With PBEsol ΔSCF on r2SCAN geometries, we obtain for phosphorus substituting for nitrogen neighboring beryllium substituting for gallium in wurtzite gallium nitride (space group #186) (charge -1, atom: Be with 3 N at 1.78 to 1.79 Å and 1 P at 2.08 Å, part of the defect) (remark: such values missed their lab check, which had only other elements) a core-level Be 1s binding-energy shift (relative to Be on Ga's site at charge -1) of -0.52 eV.